DFT results

CaBaF2(10-10) (R-3m, rhombohedral), thickness t = 3.8 Å by SOGGA (remark: doubtful: it includes the strain energy of another functional's geometry) → specific surface energy 0.47 J m-2
Hf3TaRh2 (P4/mmm), (110) surface, 9.2 Å film by r²SCAN → specific surface energy 1.96 J m-2